manganese substituted for nickel at the (011) twin boundary in MnP-structured NiSi, 1.51 solutes per nm² of boundary / r2SCAN (remark: not checked against measurements) / E<sub>seg</sub> at the most stable site vs. the same site type in bulk NiSi (negative if bound): -0.08 eV